BiRuV2O6 (R3) was studied in revTPSS (remark: not the ground state), where its net spin moment equals 0.03 Bohr magnetons per atom.
Within PET-OMat-S (machine-learned potential), lanthanum oxide (#164) (keeping the Y$_2$O$_3$ lattice) is found to have an elastic modulus C$_{44}$ of 95.83 GPa, an isotropic Poisson ratio (VRH) of 0.379, a polycrystalline P-wave velocity of 6.405 km/s, a v$_t$ (polycrystal) of 2.825 km/s and a Debye temperature derived from elastic moduli of 396.4 K.
Within GGA-PBE, silver (#225) is found to have an isotropic Poisson ratio (VRH) of 0.384, a polycrystalline P-wave velocity of 3.684 km/s, a v$_t$ (polycrystal) of 1.601 km/s and a Debye temperature derived from elastic moduli of 206.4 K. Experiment gives it a Poisson's ratio of 0.37 (fcc, annealed), a longitudinal speed of sound of 3650 m/s (298 K), a transverse speed of sound of 1690 m/s (fcc) and a Debye temperature of 225 K (bulk).
ordered Sr$_{0.5}$Ca$_{0.5}$Cd$_2$Sb$_2$ (#164) ((0001) biaxial strain, ε = +1%) was studied in GGA-PBEsol, where its (0001) out-of-plane strain equals -0.777 %.
Within MACE-MPA-0 (machine-learned potential), YTiAl$_2$O$_6$ (#146) (remark: without LO-TO splitting) is found to have a highest phonon wavenumber at q = 0 (without LO–TO splitting) of 686 cm^-1.
Within PET-OMat-S (machine-learned potential), tetragonal silicon disulfide (#122) ((001) biaxial strain, ε = -0.75%) is found to have an E(ε) − E(0) of 0.170 meV per atom and an avg. in-plane stress (+ = tension) of -0.156 GPa.
PdHg$_2$Zn (#25) ((001) biaxial strain, ε = -1.5%) was studied in GGA-PBEsol (remark: doubtful), where its E(ε) − E(0) equals 2.880 meV per atom.
Within rev-vdW-DF2, CdPSe$_3$ (#148) is found to have a volume per atom of 25.0 Å³/atom.
Within GGA-PBEsol, ordered Ga$_{0.75}$Al$_{0.25}$P (#25) ([100]–[010] shear strain: +1.12%) is found to have an average nearest-neighbor distance of 2.356 Å, a minimum first-shell distance around P of 2.354 Å and a maximum first-shell bond length around phosphorus of 2.364 Å.
ordered W$_{0.5}$Mo$_{0.5}$S$_{0.5}$Se$_{1.5}$ (#156) was studied in GFN1-xTB (tight binding), where its calculated band gap E$_g$ equals 0.85 eV.
Within PET-OMat-S (machine-learned potential), ScTaPd$_6$ (#123) (-1.5% strain applied along the [110] axis) is found to have a volume per atom of 15.7 Å³/atom.
CdHgZnS$_3$ (#44) was studied in GGA-PBEsol, where its average electron effective mass equals 0.08 m₀.